{"formula": "hafnium oxide", "sg": "P2₁/c, No. 14", "case": "shear along [-100] on (011) with the remaining stresses relaxed, baddeleyite cell with a < b < c and β = 100°", "xc": "r2SCAN meta-GGA", "strain along the plane normal under 17.5% shear [%]": -1.5}
{"formula": "amorphous Ga2O3", "case": "O vacancy (charge +1; the missing O was bonded to 2 Ga; nearest metals Ga at 1.9 Å, Ga at 2.9 Å, Ga at 3.1 Å, Ga at 3.4 Å and Ga at 3.5 Å)", "xc": "LAK on r²SCAN geometries", "remark": "not checked against measurements; a learned potential made the glass; this form is never the stable one in HSE06", "standard deviation of the full EPR spectrum due to In, Ga and H hyperfine splittings [mT]": 194.9, "second-moment width √M2 of the full In, Ga and H ESR hyperfine envelope omitting the nucleus with the largest share of M2 [mT]": 1.9, "participation ratio P of the spin distribution (~180-atom cell, whole cell = 1)": 0.016}
{"formula": "LaF3(0001)", "case": "reaction La* + 3 F* + HCOOH(g) → La vacancy + LaF2(HCOO)(g) + HF(g) at a top La atom (originally bonded to 9 F), 1.33 nm² cell", "xc": "rev-vdW-DF2//r²SCAN+rVV10", "remark": "r2SCAN+rVV10 missed its lab check on which materials etch", "overall reaction energy per atom removed [eV]": 5.19}
{"formula": "gas-phase abstraction Co(tmeda)Cl2 + CH3 → Co(CH3N(CH3)CH2CHN(CH3)CH3)Cl2 + CH4", "case": "tmeda: tetramethylethylenediamine", "xc": "ωB97X-D3(BJ)", "length of the new carbon–hydrogen bond in the second reaction product [Å]": 1.10, "Mayer bond order of the new C-H bond in the second product": 1.00, "Hirshfeld charge of the carbon atom in the second product [e]": -0.17}
{"formula": "TiO₂ in non-crystalline form", "case": "reaction Ti-O + H2 → Ti-H + H-O of one molecule with one Ti-O bond, attack on the Ti of an TiO5 unit at one 1.87 Å bond chosen for a low saddle point, leaving O shared by 3 Ti at 101° and 124° to that bond", "xc": "transition-state theory on r²SCAN+rVV10", "remark": "not checked against measurements; a learned potential made the glass; other bonds change too; the search is unsure in glasses with a metal; reducing the cations instead may be far more favourable; the attacked bond doesn't fully break; no tunnelling or back reaction", "log10(r/s⁻¹) for the per-bond rate r at 400 °C and an equilibrium gas pressure of 1 bar": -2.4, "log10(r/s⁻¹) for the per-bond rate r at 900 °C and an equilibrium gas pressure of 1 bar": 1.4}
{"formula": "elementary step CHCHCHCCCHO* + O* → CCHCHCCCHO* + OH* on Rh(211)", "xc": "harmonic transition-state theory on r²SCAN+rVV10//rev-vdW-DF2", "remark": "the same calculation in rev-vdW-DF2 missed its lab check on barriers; the slab's lower magnetic state isn't used", "log10 of the forward reaction rate per site in s⁻¹ at unit coverages and 200 °C": 0.6, "log10 of the forward reaction rate per site in s⁻¹ at unit coverages and 300 °C": 2.7, "log10 of the forward reaction rate per site in s⁻¹ at unit coverages and 400 °C": 4.2, "log10 of the backward rate constant in site⁻¹ s⁻¹ at 300 °C and unit coverages": -2.7}
{"formula": "the reaction Ru(C6H6)(chd)* → Ru(cyclo[CH2CHCHCHCHCH])(C6H6)* + H* on Ru(0001) precovered with 3.8 NH per nm²", "case": "1.59 nm² cell, chd: 1,3-cyclohexadiene", "xc": "harmonic transition-state theory on rev-vdW-DF2", "remark": "this method missed its lab check on clean surfaces' barriers; any barrier to entering the layer is left out; may be too fast, as any rise to the separated fragments isn't counted", "log10 of the unblocked reaction probability per gas-surface encounter at 300 °C (no blocking by the layer)": -4.4}
{"formula": "diamond cubic silicon", "case": "interstitial C atom next to a substitutional N atom (Cᵢ–N(Si)), charge -1, C1 symmetry, local vibrational mode: the 2nd highest of 5", "xc": "RPBE at r²SCAN's lattice", "harmonic vibrational frequency (64-site supercell, single k-point) [cm-1]": 698}
{"formula": "zinc-blende Ge₀.₅Si₀.₅", "case": "Mg atom occupying a Si lattice site (Mg(Si)), ordered structure, -2 charge state, defect concentration 1×10²⁰ cm⁻³, electron-phonon scattering neglected", "xc": "PBEsol (partly with r²SCAN force constants) + T-matrix and Boltzmann transport", "remark": "the same calculation in r2SCAN missed its lab check on dopants that give free carriers; the change in the bonds probably reaches beyond the atoms calculated; the real, disordered material conducts heat much less well", "suppression of the phonon thermal conductivity at room temperature [%]": 61, "thermal resistivity increment ΔW (300 K) [m K/kW]": 15}
{"formula": "NiCl₂* + Si* -> NiCl* + SiCl* step on the Si-terminated NiSi₂(111) slab", "xc": "r²SCAN+rVV10//rev-vdW-DF2", "remark": "the same calculation in rev-vdW-DF2 missed its lab check; the path may rise further; the barrier may be too low, as DFT didn't follow the whole path; a lower minimum lies just before the saddle; only an estimate, as no saddle converged", "activation barrier from reactants adsorbed at infinite separation [eV]": 0.09}
{"formula": "asymmetric 52.2° grain boundary (3 -4 0)/(2 -11 10) (Σ75) in CsCl-type OsAl", "xc": "r2SCAN meta-GGA", "circumradius of the largest empty Delaunay sphere through the nuclei [Å]": 2.24}
{"formula": "gas-phase dissociative ionization e⁻ + HfCl2(NEtMe) → HfCl(NEtMe) + Cl⁺ + 2 e⁻", "xc": "B2GP-PLYP-D3(BJ)//ωB97X-D3(BJ)", "remark": "not checked against measurements; the spin-orbit correction may lower a closed shell slightly too much", "0 K thermochemical threshold energy [eV]": 18.07}
{"formula": "gas-phase dissociation EtCpH → C5H5 (SMILES [C]1=CC=CC1) + C2H5", "case": "parent molecule: 1-ethylcyclopentadiene", "xc": "r²SCAN-D4//ωB97X-D3(BJ)", "remark": "not checked against measurements", "bond dissociation energy at 0 K [eV]": 4.16}
{"formula": "Hf₀.₅Zr₀.₅O₂ in the tetragonal P42/nmc structure with Mg replacing 3.12% of the cations, charge-balanced by vacancies on 1.56% of the O sites", "case": "epitaxially strained to the (001) plane of the polar phase at +1% biaxial strain, in its own lowest-energy orientation, single Zr₁₆Hf₁₅MgO₆₃ SQS", "xc": "r²SCAN+rVV10", "remark": "the tetragonal cell is distorted, and is tetragonal only on average", "mean Bader charge on Mg atoms [e]": 1.77, "mean Bader charge on Hf atoms [e]": 2.73, "mean Bader charge on Zr atoms [e]": 2.69, "mean Bader charge on O atoms [e]": -1.36}
{"formula": "(Al, F) co-doped rutile TiO₂ with 1 Al replacing Ti and 1 F replacing O in 8 formula units", "case": "coherent (110) epitaxy on RuO₂, most stable of the configurations tested, Cm, axes in the ideal rutile setting with a ≤ b", "xc": "DFT (PBEsol)", "remark": "the same calculation in r2SCAN+rVV10 missed its lab check; the cell is polar, so this may be a frozen ferroelectric's response; r2SCAN+rVV10 missed a lab check of how strain shifts anatase's soft mode; undoped rutile TiO2 comes out much too soft", "frequency of the a-polarised soft phonon [cm-1]": 59, "soft-mode frequency ωs in the b direction [cm-1]": 59, "frequency of the soft mode polarized along c [cm-1]": 59, "soft-mode share of the a-axis lattice permittivity": 0.25, "soft-mode share of the b-axis lattice permittivity": 0.25, "relative contribution of the soft mode to the lattice dielectric constant along c": 0.15}
{"formula": "am-InGaZnO₄", "case": "O atom (bonded to 2 In and 2 Zn; 3.70 Å from the defect) at an O vacancy holding two H (charge +2; as one H on metal and a hydroxyl; the missing O was bonded to 2 In, 1 Ga and 1 Zn; nearest metals In at 2.0 Å, Zn at 2.1 Å, Ga at 2.3 Å, In at 2.8 Å and Zn at 3.2 Å)", "xc": "r2SCAN meta-GGA", "remark": "not checked against measurements; a learned potential made the glass; without the cell's charged background, about 0.2 eV higher per unit of positive charge; with the core hole its sign may differ", "initial-state chemical shift of the O 1s binding energy from its mean in the defect-free film [eV]": 0.43, "defect-induced initial-state shift in the O 1s binding energy of the same atom [eV]": 0.21}
{"formula": "P→Ir substitution (P in place of Ir) at the Σ3 (111)[1-10] symmetric tilt GB in CsCl-structure IrAl", "case": "one segregated atom for every 0.62 nm² of boundary", "xc": "RPBE", "remark": "not checked against measurements; the fracture surfaces are metastable", "solute-induced change in the work of separation per solute atom in the Rice-Wang model, lowest-energy site on either fracture surface (negative = embrittling) [eV]": -2.52}
{"formula": "pair of neutral B and W atoms in vacuum", "case": "lowest-energy electronic solution found", "xc": "scalar-relativistic r²SCAN", "energy gap between the two lowest electronic configurations found at 0.15 Å [eV]": 0.84, "energy gap between the two lowest electronic configurations found at 0.2 Å [eV]": 0.26, "energy gap between the two lowest electronic configurations found at 0.25 Å [eV]": 0.35, "energy gap between the two lowest electronic configurations found at 0.6 Å [eV]": 0.69, "energy gap between the two lowest electronic configurations found at 0.7 Å [eV]": 0.15, "energy gap between the two lowest electronic configurations found at 0.8 Å [eV]": 0.26}
{"formula": "second transition state in the aqueous cleavage of the Si-C bond of Si(CH2SiH3)F2-CH2SiH3 (a cluster model of SiC or SiCO) by OH⁻", "case": "3 further explicit waters, etchant at 1 mol/L, associative path; at this point: Si-C breaks and H transfer", "xc": "ωB97M-V/SMD//B3LYP-D4", "Wiberg bond order (WBO) of the silicon–carbon bond to the leaving group": 0.18, "net atomic charge of the silicon centre from intrinsic atomic orbitals [e]": 1.89, "intrinsic atomic orbital (IAO) charge of the departing carbon [e]": -1.20}
{"formula": "amorphous InGaO_x (In/Ga = 3/1)", "case": "O atom (bonded to 3 In at 2.06 to 2.11 Å) (the lower in coupling of 2 such), defect-free, melt-quenched sample 2", "xc": "r²SCAN with semicore states", "remark": "such values missed their lab check; a learned potential made the glass", "C_Q (e²qQ/h) of ¹⁷O [MHz]": 5.10}
{"formula": "amorphous In-Ga-Zn oxide (In:Ga:Zn = 4:2:3)", "case": "O atom (bonded to 3 In and 1 Zn; 3.47 Å from the defect) at interstitial H (charge -1; as a hydroxyl; nearest metals In at 2.6 Å, In at 2.8 Å, Zn at 2.8 Å, In at 2.9 Å and Zn at 3.0 Å)", "xc": "LAK on r²SCAN geometries", "remark": "such values missed their lab check; a learned potential made the glass; it may ionize in a larger cell; metals trap two of the electrons, and in HSE06 such forms are almost never as stable as charge +1", "C_Q (e²qQ/h) of ¹⁷O [MHz]": 2.59}
{"formula": "unsupported (101) nanosheet comprising 4 cationic layers of orthorhombic Pca21-Hf₀.₅Zr₀.₅O₂", "case": "polar axis along c, alternating Hf and Zr planes, 3 H₂O adsorbed on each surface and 1 H⁺ transferred from the positive to the negative surface per 37 Å² cell", "xc": "r²SCAN+rVV10", "remark": "not checked against measurements", "mean length of the bonds from OH to its 3 coordinating metal ions at the positive polar termination [Å]": 2.25, "average Bader charge qB of OH bridging 3 cations on the positively polarised face [e]": -0.68}
{"formula": "wurtzite AlN with In on 8.33% of the cation sites", "case": "stress-free, one quasi-random Al44In4N48 cell, uniform polarization reversal through the layered hexagonal structure", "xc": "r²SCAN+rVV10", "mean anion travel with respect to the cation sublattice [Å]": 1.197, "average dynamical charge per anion along the switching path [e]": -2.97}
{"formula": "oxygen ad-atom on a single freestanding sheet of 2H-phase WSe₂", "xc": "HSE06 hybrid DFT", "remark": "the same atoms are lower as another defect; not checked against measurements", "binding energy of the free neutral atom to the sheet (positive if bound) [eV]": 2.05}
{"formula": "clean C54 TiSi₂(001) surface", "case": "surface Ti atom (bonded to 7 Si, and to N of the adsorbate; level with the adsorbate-free surface's top heavy atom) beside intact adsorbed NH2, coverage = 0.64/nm2", "xc": "PBEsol ΔSCF on r²SCAN+rVV10 geometries", "remark": "its lab check passed, but had no case like this; the thin slab distorts; the surface is metastable, as it has a lower form; its calibration, in a metal, may not carry over", "Ti 2p3/2 XPS peak position on a Fermi-referenced binding-energy scale calibrated with one measured line [eV]": 453.91}
{"formula": "amorphous indium gallium zinc oxide with an atomic ratio of In:Ga:Zn = 5:1:6", "case": "O atom (bonded to 2 In and 3 Zn; 3.44 Å from the defect) at interstitial H (charge -1; as H on metal; nearest metals In at 1.9 Å, Zn at 1.9 Å, Zn at 3.0 Å, In at 3.1 Å and In at 3.3 Å)", "xc": "r2SCAN meta-GGA", "remark": "such values missed their lab check; a learned potential made the glass; usually not the lowest form at this charge", "C_Q (e²qQ/h) of ¹⁷O [MHz]": 1.58, "EFG tensor asymmetry": 0.75}
{"formula": "L12 Cu3Au", "sg": "Pm-3m", "case": "averaged over orientations, single crystal with fully diffuse surfaces", "xc": "r²SCAN+SOC + a Boltzmann size-effect model", "remark": "not checked against measurements; its bulk resistivity comes from a calculation that missed its lab check", "electrical resistivity at T = 295 K for a square cross-section interconnect line with 5 nm width [μΩ cm]": 22.9, "electrical resistivity at T = 295 K for a square cross-section interconnect line with 10 nm width [μΩ cm]": 13.3, "electrical resistivity at T = 295 K for a square cross-section interconnect line with 20 nm width [μΩ cm]": 8.37, "electrical resistivity at T = 295 K for a square cross-section interconnect line with 50 nm width [μΩ cm]": 5.37}
{"formula": "amorphous In-Ga-Zn oxide (In:Ga:Zn = 2:2:1)", "case": "Ga atom (bonded to 5 O; 2.66 Å from the defect) at interstitial H (charge +1; as a hydroxyl; nearest metals Zn at 2.4 Å, In at 2.4 Å, Zn at 2.6 Å, Ga at 2.7 Å and Zn at 2.9 Å)", "xc": "LAK on r²SCAN geometries", "remark": "such values missed their lab check; a learned potential made the glass", "⁷¹Ga quadrupole coupling constant (C_Q) [MHz]": 17.7}
{"formula": "surface step SiH₂OC(CH₃)(CHC(CH₃)(O))* → acac* + SiH₂* on the Ni/Si-terminated NiSi(111) surface", "case": "acac: acetylacetonate", "xc": "r²SCAN+rVV10//rev-vdW-DF2", "remark": "not checked against measurements", "reaction energy relative to isolated adsorbed species, without coadsorbate interactions [eV]": -0.06}
{"formula": "amorphous InGaO_x (In/Ga = 1/1)", "case": "O atom (bonded to 2 In and 1 Ga at 1.83 to 2.14 Å), defect-free, melt-quenched sample 1", "xc": "r2SCAN meta-GGA", "remark": "such values missed their lab check; a learned potential made the glass", "C_Q (e²qQ/h) of ¹⁷O [MHz]": 4.99, "EFG tensor asymmetry": 0.56}
{"formula": "gaseous Mo(CO)3(NH3)", "case": "name: amminetricarbonylmolybdenum", "xc": "binary-encounter-Bethe (BEB) theory on Hartree-Fock orbitals with an ωB97M-V threshold", "remark": "not checked against measurements; Hartree-Fock's electronic state may differ from DFT's", "rate coefficient for ionization by electron impact (Maxwell–Boltzmann distribution, k_BT_e = 2 eV) [m³/s]": 1.5e-15, "rate coefficient for ionization by electron impact (Maxwell–Boltzmann distribution, k_BT_e = 3 eV) [m³/s]": 7.3e-15, "rate coefficient for ionization by electron impact (Maxwell–Boltzmann distribution, k_BT_e = 5 eV) [m³/s]": 3.2e-14, "rate coefficient for ionization by electron impact (Maxwell–Boltzmann distribution, k_BT_e = 10 eV) [m³/s]": 1.3e-13}
{"formula": "amorphous GaZnO_x (Ga/Zn = 1/1)", "case": "H atom (neighbours Ga at 1.70 Å (which has 3 O), Zn at 1.70 Å (3 O); nearest O at 2.61 and 2.76 Å) at an O vacancy holding one H (charge 0; as H on metal; the missing O was bonded to 2 Ga and 2 Zn; nearest metals Zn at 1.9 Å, Ga at 2.1 Å, Ga at 2.1 Å, Zn at 2.3 Å and Zn at 3.2 Å)", "xc": "r2SCAN meta-GGA", "remark": "not checked against measurements; a learned potential made the glass; this form is never the stable one in HSE06", "isotropic hyperfine constant A_iso of ¹H [MHz]": 28.2, "¹H hyperfine coupling tensor principal component (smallest in magnitude) [MHz]": 25.7, "intermediate-magnitude principal value of the ¹H hyperfine tensor [MHz]": 26.0, "A_max(¹H) (hyperfine principal value of largest magnitude) [MHz]": 33.0}